Simulation summary

rev-vdW-DF2 gives the reaction SiI3CH3* → CH3* + SiI3* on Si-terminated C54-TiSi2(111) (remark: not checked against measurements) a reaction energy for separately adsorbed reactants and products of -0.51 eV.
HSE06-D3(BJ)//r²SCAN+rVV10 predicts that the reaction O-H* + Si(nPr)(OMe)3 → O-Si(nPr)(OMe)2* + MeOH (Si(nPr)(OMe)3 = trimethoxy(propyl)silane) on amorphous TiO2 with 4.1 OH per nm² (1.46 nm² cell) (remark: not checked against measurements; one patch of a glass that a learned potential made) has a reaction energy to the adsorbed products, relative to the separated reactants of -0.93 eV, a reaction energy between isolated reactants and isolated products of -0.60 eV, a reaction energy from the separated reactants to the separated products, with the surface annealed of -0.76 eV and an energy required to desorb the gaseous product of 0.33 eV.
r²SCAN+rVV10 gives the reaction O-H* + O-SiMe2(NMe2)* → (O)2SiMe2* + HNMe2 (later ligand exchange; following O-H* + SiMe2(NMe2)2 → O-SiMe2(NMe2)* + HNMe2; the grafted Si is bonded to one O of the surface) on (0001)-oriented α-Al₂O₃ with a hydroxylated surface, 15.3 bridge-bonded OH per nm² (surface supercell of 1.37 nm²) (remark: not checked against measurements) a reaction energy to the separated products of 0.53 eV, a ΔE_rxn (adsorbed products, before desorption) of 0.08 eV and an energy of desorption of the gaseous product of 0.45 eV.
r²SCAN+rVV10//rev-vdW-DF2 gives the reaction Al(CH2CHCH2)(N(CH3)2)* → Al(N(CH3)2)* + CH2CHCH2* on Al/Rh-terminated RhAl(110) (remark: this method puts whole depositions too far uphill) a reaction energy for separately adsorbed reactants and products of -0.27 eV.
PBE0-D3(BJ) on r²SCAN+rVV10 geometries predicts that the reaction Si-H + H2O → Si-OH + H2 of one molecule with one Si-H bond in hydrogenated amorphous silicon nitride (SiN:H) with 20% H (modelled as Si44N62H26) (at one 1.48 Å bond picked as typical, with the attacked Si bonded to H at 1.48, N at 1.74, N at 1.75 and N at 1.78 Å, and the leaving H to 1 Si) (remark: the same calculation in r2SCAN+rVV10 missed its lab check on reaction energies; the glass is a bond-switching model) has a ΔE_r (free gas + empty glass → reacted glass + free gaseous byproduct, < 0 if favorable) of -1.01 eV.
rev-vdW-DF2 predicts that SiF₃N(CH₃)₂* → N(CH₃)₂* + SiF₃* on Si-terminated tetragonal MoSi₂(112) (remark: not checked against measurements) has a reaction energy for separately adsorbed reactants and products of -0.59 eV.
r²SCAN+rVV10 gives the reaction aniline → NHPh* + H* (by N-H scission) on OH-terminated a-WO₃ (4.1 OH/nm²) as a model for tungsten native oxide (supercell area of 1.46 nm²) (remark: not checked against measurements; one patch of a glass that a learned potential made) a reaction energy to the adsorbed products, relative to the separated reactants of -0.45 eV.
rev-vdW-DF2//r²SCAN+rVV10 predicts that the etch step (*Ge)(*GeH)2GeH + H(g) → (*GeH)2GeH2 + *Ge• (H• breaking the Ge-Ge back bond) on Ge(110) with a single hydrogen atom chemisorbed on each first-layer germanium atom (in-plane cell area of 1.36 nm²) (remark: not checked against measurements) has a relative energy of the product (separated reactants = 0) of -1.17 eV.